{"formula": "diffusion of platinum along the Σ3 (111)[11̄0] symmetrical tilt grain boundary in face-centered cubic copper", "xc": "DFT (PBEsol)", "remark": "the same calculation in r2SCAN missed its lab check", "Pt–V pair migration energy along [11̄0] (Cu sites) [eV]": 1.12, "Pt–V pair migration energy along [112̄] (Cu sites) [eV]": 1.12}
{"formula": "Pt hopping along the coincidence-site interface of Cu(111) with Si-terminated cubic 3C-SiC(111)", "case": "matched at 13:9 surface cells, rotated by 13.9°, SiC strained by -1.4% and -1.4%", "xc": "DFT (r2SCAN)", "remark": "this method missed its lab check; an idealized interface", "Pt–V pair migration energy along [1̄01] (Cu sites) [eV]": 1.13, "Pt–V pair migration energy along [12̄1] (Cu sites) [eV]": 1.13}